Calculated properties

c-silicon, substitutional nitrogen impurity adjacent to a substitutional gold impurity, charge -1, spin 1/2, about Cs symmetry, nucleus: N with 3 Si at 1.84 Å, part of the defect, 3.07 Å from the atom with the most spin | r²SCAN on HSE06 geometries (remark: in a test radical the isotropic part was over 25% off the all-electron value) | ¹⁴N isotropic hyperfine coupling constant: 0.70 MHz | ¹⁴N dipolar HFCC A_dip (A∥ = A_iso + 2A_dip): 0.32 MHz
reaction Ir(EtCp)(cod)(g) + 81/2 N2O(g) → Ir(s) + 15 CO2(g) + 81/2 N2(g) + 21/2 H2O(g), cod: 1,5-cyclooctadiene | rev-vdW-DF2 (remark: this method missed its lab check, putting depositions too far uphill) | reaction energy (electronic): -95.07 eV | ΔrG at 200 °C, pi = 1 bar for every gas: -114.78 eV | ΔrG at 300 °C, pi = 1 bar for every gas: -118.50 eV | ΔrG at 400 °C, pi = 1 bar for every gas: -122.29 eV
dissociative electron attachment to gas-phase Sn(NH2)4 producing Sn(NH2)3⁻ and NH2 | ωB97M-V//ωB97X-D3(BJ) (remark: not checked against measurements) | thermodynamic energy threshold E_thr at 0 K: 1.14 eV
amorphous phase of In-Ga-Zn-O with 4:2:3 cation stoichiometry, Zn atom (bonded to 5 O; 2.31 Å from the defect) at interstitial H (charge -1; as a hydroxyl; nearest metals Zn at 2.3 Å, Zn at 2.3 Å, Zn at 2.5 Å, In at 2.7 Å and In at 3.1 Å) | DFT (r2SCAN) (remark: not checked against measurements; a learned potential made the glass; it may ionize in a larger cell; metals trap two of the electrons, and in HSE06 such forms are almost never as stable as charge +1; without the cell's charged background, about 0.2 eV higher per unit of positive charge; with the core hole its sign may differ) | initial-state ΔBE(Zn 1s) vs. the Zn mean in the defect-free film: -0.29 eV | Zn 1s BE shift (initial state only, same atom, defective minus pristine): 0.24 eV
InGaZnO4 in the amorphous phase, Zn atom (neighbours O at 1.95, 1.99, 2.04 and 2.09 Å; nearest metal Ga at 2.78 Å; 2.13 Å from the defect) at an O vacancy (charge +2; the missing O was bonded to 1 Ga and 3 Zn; nearest metals Zn at 2.1 Å, Zn at 2.6 Å, Zn at 2.7 Å, Ga at 2.9 Å and In at 3.5 Å) | r²SCAN ΔSCF (remark: not checked against measurements; a learned potential made the glass; without the cell's charged background, about 0.2 eV higher per unit of positive charge) | Zn 2p core-level binding energy shift relative to the Zn average in the defect-free film: 0.59 eV
PtSi (Pnma), C on Si's site | DFT (PBEsol) (remark: the crystal distorts easily, so it may depend on the cell) | relaxation volume V_rel calculated with a supercell of 192 lattice sites: -4.6 Å3 | separation between the defect atom and its nearest Pt neighbour: 2.11 Å | displacement of the C defect atom from its site center: 0.26 Å | Q_Bader(C), defect atom: -0.40 e
gaseous GaMe2I, name: iododimethylgallium | r²SCAN-D4//ωB97X-D3(BJ) (remark: this method's mean absolute error is over its lab check's limit) | vertical ionization potential: 8.82 eV
amorphous Ga2O3, Ga atom (neighbours O at 1.84, 1.86 and 1.91 Å; nearest metal Ga at 3.00 Å; 1.6 Å from the defect) with the most spin in its sphere at an O vacancy (charge +1; the missing O was bonded to 3 Ga; nearest metals Ga at 1.6 Å, Ga at 1.9 Å, Ga at 2.3 Å, Ga at 3.0 Å and Ga at 3.7 Å) | DFT (r2SCAN) (remark: a learned potential made the glass; this form is never the stable one in HSE06) | spin-up minus spin-down s-electron count in the atomic PAW sphere: 0.106 electrons | on-site p spin magnetisation within the PAW radius: 0.120 electrons | d-orbital spin population in the atom's PAW sphere: 0.008 electrons
O-site Cl in amorphous In-Zn mixed oxide ([In]:[Zn] = 1:5), O site originally coordinated by two Zn at 1.98 and 2.01 Å and two In at 2.16 and 2.23 Å | HISS (remark: a learned potential made the glass; not checked against measurements; one site in one model) | ΔE for filling V_O with ½Cl2 (q = 0 → +1, EF = E_CBM, negative if favorable): -2.51 eV | ΔE for filling V_O with ½Cl2 (q = +2 → +1, EF = E_CBM, negative if favorable): -3.22 eV
dried amorphous SiO2, with strained, exposed Si and 1.4 free OH per nm², C atom (in C5HF6O2; bonded to 3 F and C; C-F 1.33 to 1.35 Å, C-C 1.55 Å) of reacted hexafluoroacetylacetone (enol) (split into C5HF6O2 (on Si) and H (on O)), coverage 0.69 per nm² | PBEsol ΔSCF on r²SCAN+rVV10 geometries (remark: not checked against measurements; one small patch, and a learned potential made the glass; the surface is metastable, as it has a lower form; other products may be lower) | shift in C 1s binding energy from that of C bonded to 3 F and C in hexafluoroacetylacetone vapor (1.34, 1.34, 1.34 and 1.52 Å from its non-hydrogen neighbors): -1.13 eV
bare Mo(110), reaction GaMe3 → C3H8Ga* + H* (by C-H scission; GaMe3 = trimethylgallium), 1.12 nm² cell | optB88-vdW//r²SCAN+rVV10 (remark: not checked against measurements) | E(adsorbed products) − E(separated reactants): -1.96 eV
NiAl (CsCl prototype), Σ3 (111)[1-10] symmetric tilt grain boundary, Mn on Al site, 0.57 nm² per solute atom | DFT (PBEsol) (remark: not checked against measurements) | energy change on moving the solute from a substitutional site in bulk NiAl to the most stable segregation site: 0.00 eV
cyclo[CH(SiCl3)CHCHCHCH] adsorbed on Si-terminated tetragonal MoSi2(112) | rev-vdW-DF2 | ΔE_ZPE upon adsorption: 0.03 eV | net Bader charge of the adsorbate: -1.10 e | adsorption-induced work function change at a coverage of one adsorbate per 1.24 nm²: 0.05 eV | highest harmonic wavenumber of the adsorbate: 3112 1/cm
the gas-phase silylation Si(CH3)3(N(CH3)2) + SiH4 → CH3Si(CH3)2SiH3 + HN(CH3)2 | transition-state theory with Eckart tunneling on ωB97M-V//ωB97X-D3(BJ) (remark: not checked against measurements) | base-10 logarithm of the limiting high-pressure rate constant k∞ in cm³ molecule⁻¹ s⁻¹ at 100 °C: -40.8 | base-10 logarithm of the limiting high-pressure rate constant k∞ in cm³ molecule⁻¹ s⁻¹ at 200 °C: -35.1 | base-10 logarithm of the limiting high-pressure rate constant k∞ in cm³ molecule⁻¹ s⁻¹ at 300 °C: -31.3 | base-10 logarithm of the limiting high-pressure rate constant k∞ in cm³ molecule⁻¹ s⁻¹ at 400 °C: -28.6
diffusion of the Al vacancy along the coincidence interface of Al-terminated θ-CuAl2(001) with TiN(001), 1:4 lattice match, 0° rotation, strains of 0.3% and 0.3% in TiN | DFT (r2SCAN) (remark: this method missed its lab check; an idealized interface) | migration barrier Em, [010] direction: 0.54 eV | migration barrier Em, [-100] direction: 0.54 eV | lowest-direction migration energy relative to bulk: -0.02 eV | migration barrier in the easiest direction minus the bulk's, plus the segregation energy: -0.41 eV
SiF4 on non-crystalline Si3N4 with surface densities of 4.3 NH2 and 4.3 NH per nm², undissociated, 0.86 molecules/nm² | r²SCAN+rVV10 (remark: one small patch, and a learned potential made the glass; the surface is metastable, as it has a lower form; at best metastable, as a reacted form is lower in r2SCAN+rVV10) | slab deformation energy: 0.26 eV | adsorbate strain energy (distortion/interaction analysis): 1.46 eV | interaction energy between the deformed adsorbate and the deformed surface: -2.67 eV | change in nonlocal dispersion energy on adsorption: -0.29 eV | ΔZPE_ads: 0.02 eV | highest harmonic vibrational frequency of the adsorbate: 925 1/cm
(Y, Al) co-substituted perovskite SrTiO3 (4 Y on Sr sites and 4 Al on Ti sites per 8 formula units), single SQS, zero stress, space group P1, pseudocubic axes with a ≤ b ≤ c | DFT (LDA) (remark: not checked against measurements; the cell is polar, so this may be a frozen ferroelectric's response; omits the quantum motion that keeps real SrTiO3 non-polar; includes local shifts around the defects) | ionic dipole moment per unit volume from formal charges: 1.9 μC cm⁻²
gas-phase reaction HfI4 + C6H5OH → Hf(OC6H5)I3 + HI, second reactant: a molecular model of a phenolic hydroxyl; surface modeled: an oxidised carbon mask, or a resist | transition-state theory with Eckart tunneling on PW6B95-D3(BJ)//ωB97X-D3(BJ) (remark: not checked against measurements) | base-10 logarithm of the limiting high-pressure rate constant k∞ in cm³ molecule⁻¹ s⁻¹ at 100 °C: -16.4 | base-10 logarithm of the limiting high-pressure rate constant k∞ in cm³ molecule⁻¹ s⁻¹ at 200 °C: -16.0 | base-10 logarithm of the limiting high-pressure rate constant k∞ in cm³ molecule⁻¹ s⁻¹ at 300 °C: -15.7 | base-10 logarithm of the limiting high-pressure rate constant k∞ in cm³ molecule⁻¹ s⁻¹ at 400 °C: -15.5
loss of one F atom from adsorbed SiHF2 to the surface, forming SiHF* and F*, on Si-terminated TaSi2(10-12) | optB88-vdW//rev-vdW-DF2 (remark: not checked against measurements; the surface itself rearranges) | energy of reaction with all species adsorbed separately: -0.07 eV
amorphous In-Ga-Zn oxide (In:Ga:Zn = 3:2:1), O atom (bonded to 1 In and 2 Ga; 3.66 Å from the defect) at an O vacancy (charge 0; the missing O was bonded to 2 In and 1 Ga; nearest metals In at 1.8 Å, In at 2.3 Å, Ga at 2.6 Å, Ga at 3.0 Å and Ga at 3.3 Å) | DFT (r2SCAN) (remark: not checked against measurements; a learned potential made the glass; it may ionize in a larger cell; with the core hole its sign may differ) | initial-state ΔBE(O 1s) vs. the O mean in the defect-free film: -0.27 eV | O 1s BE shift (initial state only, same atom, defective minus pristine): -0.34 eV
antiphase boundary on (1 1 1) with displacement vector 1/2[1 -1 0] in L12 Al3Sc | DFT (r2SCAN) (remark: not checked against measurements) | APB energy: 0.602 J m-2
zinc-blende SiGe (F-43m), C on Si's site next to interstitial H, an ordered alloy, charge 0, spin 1/2, about C3v symmetry, nucleus: Ge with 4 Si at 2.40 to 2.41 Å, 3.92 Å from the atom with the most spin, mean of 6 alike | hybrid DFT (HSE06) | atomic spin population (Voronoi partitioning): 0.004 electrons | site-projected net spin of s character (PAW sphere): 0.001 electrons | spin-up minus spin-down p occupation in the atom's PAW sphere: 0.001 electrons
wurtzite aluminum nitride, aluminum-site ruthenium, spin-polarized, total moment 1 μB at charge state +2 and 0 μB at charge state +1 | DD-r²SCAN (remark: such values missed their lab check) | vertical optical emission energy, conduction band to defect, charge +2 before capture: 4.71 eV | E_opt (vertical), electron photoionization to the conduction band from charge +1: 5.99 eV | Eem for hole capture at q = +1 (vertical, if radiative): 0.66 eV | vertical optical ionization energy, hole to the valence band, initial charge state +2: 1.94 eV
an extra Mg atom in amorphous In2O3, charge +2, mean over cells | HSE06 on r²SCAN geometries (remark: not checked against measurements; a learned potential made the glass) | activation barrier for moving 10 Å from the ground-state site: 2.01 eV
bare Cu(111) slab, reaction HfCp(NMe2)3 → Hf(C5H5)(NMe2)2* + NMe2* (HfCp(NMe2)3 = (cyclopentadienyl)tris(dimethylamido)hafnium) at a full inhibitor layer of CF3COOH (bound by CF3COOH → C2O2F3* + ½ H2; 6.1 per nm²), surface cell area 1.48 nm² | r²SCAN+rVV10 (remark: not checked against measurements; a lower path may exist; from a constrained structure, not a true saddle; the inhibitors move aside, over an unknown barrier) | ETS relative to the separated reactants: 4.70 eV | shift of the transition-state energy by the inhibitor, inhibited less uninhibited surface, each at its best site: 5.47 eV
aqueous C3H12N2²⁺, singlet, protonated at amine N ×2; ligand, in any protonation state: 1,3-diaminopropane | B3LYP-D4/C-PCM with no outer waters | r(N–H) for the most positive H: 1.029 Å | zero-point energy correction: 442.6 kJ/mol
otherwise H-covered 4H-SiC(000-1) with bilayer steps, reaction SiCl2(g) → SiCl2* (addition to dangling bonds; the Si atom bridges the two sites) at two neighbouring atoms of a step's edge (bare Si and bare Si), 2.62 nm² cell | r²SCAN+rVV10 (remark: a structure isn't fully relaxed; its electronic state is in doubt) | zero-point energy correction to the reaction energy from the separated reactants to the product: 0.08 eV
gas-phase dissociative ionization e⁻ + SeCl(NMe2) → Se(NMe2)⁺ + Cl + 2 e⁻ | PBE0-D3(BJ)//ωB97X-D3(BJ) (remark: not checked against measurements) | thermodynamic energy threshold E_thr at 0 K: 10.37 eV
bare TiN(100) surface, reaction MoOF4 → MoF4* + O*, surface cell area 1.16 nm² | r²SCAN+rVV10 (remark: not checked against measurements) | E(adsorbed products) − E(separated reactants): -4.52 eV
rearranged OH-terminated amorphous Al2O3 after adsorption of 5.4 HCl/nm², removal of one surface atom as AlCl3(g), 1.11 nm² supercell | RPBE//r²SCAN+rVV10 (remark: not checked against measurements; a rebuilt layer, which a real surface needn't reach; an upper bound; one patch of a glass that a learned potential made) | energy cost of removal at the easiest site found, with any ligands abstracted from the surface: 1.36 eV
NbSi2 (P6222), interstitial Nb | PBEsol + transition-state theory with r²SCAN vibrations (remark: the same calculation in r2SCAN missed its lab check on diffusion in compounds; a lower path may exist) | log10 of the defect diffusivity in the basal plane in cm²/s at 300 °C: -11.7
C (carbon) (Fd-3m, No. 227), under uniaxial strain perpendicular to (100), in-plane lattice parameters fixed | DFT (r2SCAN) (remark: past the first instability in r2SCAN) | strain energy at 33% tensile strain: 1569.1 meV/atom | strain energy at 36% tensile strain: 1812.7 meV/atom | strain energy at 39% tensile strain: 2060.6 meV/atom | strain energy at 42% tensile strain: 2307.4 meV/atom | strain energy at 45% tensile strain: 2549.0 meV/atom